[r2SCAN+rVV10] BaZrTeO6 (P312, no. 149): density = 5.22 g/cm³, energy above competing phases = 23 meV/atom, cohesive energy = 5.67 eV/atom
[r²SCAN] TaSi15B8P8 (C2, no. 5): density = 3.16 g/cm³, energy above competing phases = 157 meV/atom, cohesive energy = 4.96 eV/atom
[r²SCAN] zinc monoxide (F-43m, no. 216), NSP calculation: density = 5.73 g/cm³, cohesive energy = 3.78 eV/atom; vs lab value: ZnO (P63mc): cohesive energy = 3.8 eV per atom (heat of atomization, solid oxide); ZnO (zincite, P63mc): density = 5.675 g/cm³ (at STP)
[r²SCAN] Sc3GaN (Pm-3m, no. 221): density = 4.35 g/cm³, energy above competing phases = -83 meV/atom, cohesive energy = 5.23 eV/atom, states at Fermi level = 0.44 per eV per atom
[r2SCAN+rVV10] barium triselenide (P-421m, no. 113): density = 5.51 g/cm³, energy above competing phases = -43 meV/atom, cohesive energy = 3.85 eV/atom; vs lab value: density = 5.52 g/cm³ (BaS3 type, X-ray powder diffraction)
[r2SCAN+rVV10] Nd3AlSe6 (Cmc21, no. 36): density = 5.58 g/cm³, energy above competing phases = 18 meV/atom
[r2SCAN+rVV10] Ta7S12 (C2/m, no. 12): density = 7.79 g/cm³, energy above competing phases = 17 meV/atom, cohesive energy = 6.21 eV/atom, states at Fermi level = 0.39 per eV per atom
[r2SCAN+rVV10] VBO4 (I-4, no. 82): density = 2.63 g/cm³, energy above competing phases = 36 meV/atom, cohesive energy = 6.24 eV/atom
[r²SCAN] orthorhombic MgSiN2 (Pna21): density = 3.15 g/cm³, energy above competing phases = -215 meV/atom, cohesive energy = 5.36 eV/atom; vs lab value: density = 3.12 g/cm³ (X-ray density, X-ray powder diffraction)
[r²SCAN] TiMnSn4 (P6222, no. 180): density = 7.33 g/cm³, energy above competing phases = 36 meV/atom, cohesive energy = 3.60 eV/atom, states at Fermi level = 0.43 per eV per atom
[r2SCAN+U] KTP-type KCr(PO4)F: density = 3.20 g/cm³, energy above competing phases = -33 meV/atom
[r²SCAN] NaBa2InO4 (P4/mmm, no. 123): density = 5.07 g/cm³, energy above competing phases = 177 meV/atom, cohesive energy = 4.51 eV/atom